{"compound": "the reactant complex of the gas-phase insertion RhCl(CO)2 + SiHCl → Rh(SiHCl2)(CO)2", "system": "singlet", "method": "PW6B95-D3(BJ)//ωB97X-D3(BJ)", "remark": "not checked against measurements", "enthalpy relative to the separated reactants at 298 K [kJ mol⁻¹]": -208.4}
{"compound": "NTi", "space_group": "Fm-3m, #225", "system": "free-standing (100) nanofilm (thickness 5.08 nm), 24 atomic layers", "method": "RPBE on rescaled r2SCAN geometries", "DOS at EF [states/(eV atom)]": 0.434}
{"compound": "single W adatom on Cu(111) covered by one pseudomorphic Ru layer", "method": "PBEsol", "remark": "the adatom is metastable, as it's lower once it enters or rearranges the surface; the adatom is partly embedded, or the surface buckles under it; the added element's arrangement is assumed", "shortest interatomic distance to Ru at the equilibrium adsorption site (lowest in energy) [Å]": 2.30, "height h at the preferred adsorption site, above the top atom of the clean surface [Å]": 1.37, "net Bader charge at the lowest-energy adsorption site [e]": 0.63, "absolute Hirshfeld spin moment of the adatom at its most stable site [μ_B]": 0.01}
{"compound": "diamond cubic Si", "space_group": "Fd-3m", "system": "Ge on Si's site next to S on Si's site, net spin 1 μB at charge +1 and 0 μB at charge 0", "method": "HSE06", "remark": "such values missed their lab check", "PL band width W(0 K) for electron capture by the +1 state [eV]": 0.06, "free-to-bound emission linewidth at 0 K (hole capture in charge state 0) [eV]": 0.06}
{"compound": "surface-fluorinated bixbyite-type Y₂O₃(111) with 3.1 F atoms/nm² in bridging positions", "system": "etch step *YF2 + *O + HF(g) + HF(g) → *YF2-F + *O-H + HF(g) (HF splitting its H-F bond over YF2 and O, with a second HF as the proton's relay), 1.94 nm² cell", "method": "r2SCAN+rVV10", "change in outward dipole moment per cell after the reaction step and removal of any gaseous product, relative to the surface before the step [e Å]": -0.36}
{"compound": "RuAl", "space_group": "Pm-3m", "system": "randomly placed Zr atoms on Al sites, 2.8 per 100 lattice sites, or 6% of the Al sites", "method": "PBEsol", "typical nearest-neighbor distance d(Zr–Zr) [Å]": 4.71, "typical separation of Zr from its nearest Al neighbour [Å]": 2.98, "typical separation of Zr from its nearest Ru neighbour [Å]": 2.65, "typical nearest-neighbor distance d(Al–Al) [Å]": 2.96, "typical separation of Al from its nearest Ru neighbour [Å]": 2.57, "typical nearest-neighbor distance d(Ru–Ru) [Å]": 2.94}
{"compound": "solid Fe(C7H16N3)2(tmeda) (C7H16N3 has SMILES CC(C)[N-]N=NC(C)(C)C)", "system": "molecular crystal, space group C2/c, 2 formula units per primitive cell", "method": "rev-vdW-DF2", "remark": "this method missed its lab check on differences between like compounds; this functional's sublimation energies depend on the pseudopotentials", "negative of the monomer deformation energy in the crystal (−E_def) [kJ mol⁻¹]": -4.2}
{"compound": "zinc-blende SiGe", "space_group": "F-43m", "system": "Tc on Si's site, an ordered alloy, charge 0, spin 1/2, about D2d symmetry, nucleus: Si with 4 Ge at 2.40 to 2.41 Å, 3.93 Å from the atom with the most spin, mean of 8 alike", "method": "HSE06", "remark": "the isotropic part lacks core polarization", "²⁹Si isotropic hyperfine coupling constant [MHz]": -2.37, "²⁹Si anisotropic hyperfine parameter b (with A∥ = a + 2b) [MHz]": -0.28}